Crystal & Symmetry & Case & Functional & Result \\
\hline
D023 TiAl3 & I4/mmm & (100) surface, 3.9 Å film & r2SCAN meta-GGA & work function 4.3 eV \\
orthorhombic AgAlCu & Imm2 & - & DFT (PBEsol) & mean atomic volume 14 Å³/atom \\